At the r2SCAN meta-GGA level, Ag₂Te₂S [C2/m] shows a density of electronic states g(E) within roughly 0.2 eV on either side of the Fermi level of 0.431 states/eV per atom, a polycrystalline shear modulus in the Voigt-Reuss-Hill approximation of 8.37 GPa, a polycrystalline Young's modulus (Hill) of 23.70 GPa, a ν_VRH of 0.416, an isotropic aggregate VP of 3.092 km s⁻¹ and an aggregate shear-wave velocity VS of 1.171 km s⁻¹.
According to r2SCAN+SOC, the (100) surface of TiTaW4 [Cmmm] (8.9 Å film) (remark: doubtful) has a density of electronic states g(E) within roughly 0.2 eV on either side of the Fermi level of 0.740 states/eV per atom.
According to r2SCAN meta-GGA, MoPt₂Cu [P4/mmm] has a density of electronic states g(E) within roughly 0.2 eV on either side of the Fermi level of 0.540 states/eV per atom and an average vF of 5.407 10⁵ m/s.
According to r2SCAN meta-GGA, the Zr₂Co₂Al(010) surface [Immm] (thickness t = 10.4 Å) has a density of electronic states g(E) within roughly 0.2 eV on either side of the Fermi level of 0.757 states/eV per atom.
According to r2SCAN meta-GGA, the BaRhCu₂(112̄0) surface [R3̄m] (thickness t = 8.5 Å) has a density of electronic states g(E) within roughly 0.2 eV on either side of the Fermi level of 0.515 states/eV per atom.
At the DFT (PBEsol) level, the (100) surface of Ta4FeCo [I422] (6.0 Å film) shows a density of electronic states g(E) within roughly 0.2 eV on either side of the Fermi level of 1.181 states/eV per atom.
According to r2SCAN meta-GGA, a (110)-oriented film of MnPd₄Cu₄ (roughly 11 angstroms thick, using the ordered phase's crystallographic axes, outermost copper atoms replaced by silver) has a density of electronic states g(E) within roughly 0.2 eV on either side of the Fermi level of 0.366 states/eV per atom, a degree of spin polarisation around EF of -12.26 % and a largest atomic spin magnetic moment of 4.107 μB.
At the HSE06 hybrid DFT level, the PtCuAl₄(100) surface [C2/m] (thickness t = 20.2 Å) shows a density of electronic states g(E) within roughly 0.2 eV on either side of the Fermi level of 0.313 states/eV per atom.
According to DFT (PBEsol), the TiTa₄Nb₅(101) surface [P4/mmm] (thickness t = 9.6 Å) (remark: doubtful) has a density of electronic states g(E) within roughly 0.2 eV on either side of the Fermi level of 1.214 states/eV per atom.
At the HISS level, a (110)-oriented film of HfZr₂Ag (with a thickness of about 9 Å) shows a density of electronic states g(E) within roughly 0.2 eV on either side of the Fermi level of 0.839 states/eV per atom.
According to r2SCAN meta-GGA, the (110) surface of Sc8FeCu2 [C2/m] (8.9 Å film) has a density of electronic states g(E) within roughly 0.2 eV on either side of the Fermi level of 1.051 states/eV per atom.
According to HSE06 hybrid DFT, MnCo₂ [Cmcm] has a density of electronic states g(E) within roughly 0.2 eV on either side of the Fermi level of 0.655 states/eV per atom.
At the HSE06 hybrid DFT level, the LaAuSn(112̄0) surface [P6₃mc] (thickness t = 9.5 Å) shows a density of electronic states g(E) within roughly 0.2 eV on either side of the Fermi level of 0.224 states/eV per atom.
At the SG4 level, BaSr₂Mg₂In₂ [R3̄m] shows a density of electronic states g(E) within roughly 0.2 eV on either side of the Fermi level of 0.654 states/eV per atom.
According to DFT (PBEsol), the Ru₃Ir₂NiAl₂(110) surface [P4/mmm] (thickness t = 5.8 Å) has a density of electronic states g(E) within roughly 0.2 eV on either side of the Fermi level of 1.085 states/eV per atom.
According to r2SCAN meta-GGA, the MgPtGa₃(100) surface [I4mm] (thickness t = 5.7 Å) (remark: doubtful) has a density of electronic states g(E) within roughly 0.2 eV on either side of the Fermi level of 0.454 states/eV per atom.
According to DFT-LDA, the RuNiCuAl₂(100) surface [I4mm] (thickness t = 8.9 Å) has a density of electronic states g(E) within roughly 0.2 eV on either side of the Fermi level of 0.535 states/eV per atom.
According to vdW-DF-cx, the ScPd₆Ga₂(110) surface [C2/m] (thickness t = 7.7 Å) has a density of electronic states g(E) within roughly 0.2 eV on either side of the Fermi level of 0.509 states/eV per atom.
At the DFT (PBEsol) level, the Hf₂ZrTaSi₂(110) surface [Fmm2] (thickness t = 4.5 Å) shows a density of electronic states g(E) within roughly 0.2 eV on either side of the Fermi level of 0.928 states/eV per atom.
At the r2SCAN meta-GGA level, a (001) film of ScPdIn2 (about 11 Å thick (on the ordered crystal's own axes), with Mg for the outermost In) shows a density of electronic states g(E) within roughly 0.2 eV on either side of the Fermi level of 0.635 states/eV per atom.
According to SCAN+rVV10, the Mg₂ZrTi(110) surface [P4mm] (thickness t = 6.3 Å) has a density of electronic states g(E) within roughly 0.2 eV on either side of the Fermi level of 1.315 states/eV per atom.
According to HSE06 hybrid DFT, the (100) surface of HfTiCu3 [P4/nmm] (7.9 Å film) has a density of electronic states g(E) within roughly 0.2 eV on either side of the Fermi level of 0.391 states/eV per atom.
At the HSE06 hybrid DFT level, the IrRhZnSn(110) surface [F4̄3m] (thickness t = 11.0 Å) shows a density of electronic states g(E) within roughly 0.2 eV on either side of the Fermi level of 0.333 states/eV per atom.
At the DFT-LDA level, the Ti₄N₃(100) surface [I4/mmm] (thickness t = 10.4 Å) shows a density of electronic states g(E) within roughly 0.2 eV on either side of the Fermi level of 0.603 states/eV per atom.